First-principles data

TS of the ligand exchange GeCl4(g) + SiF4(g) → GeCl3F(g) + SiClF3(g), singlet path
functional: ωB97X-D3(BJ)
distance between the Ge and Cl atoms of the bond being broken: 2.43 angstrom
Mayer bond order of the scissile germanium–chlorine bond: 0.51
distance between the Si and F atoms of the bond being broken: 1.87 angstrom
Mayer bond order of the scissile silicon–fluorine bond: 0.59
bond-forming Ge···F distance: 1.93 angstrom
Ge–F Mayer bond order (forming bond): 0.49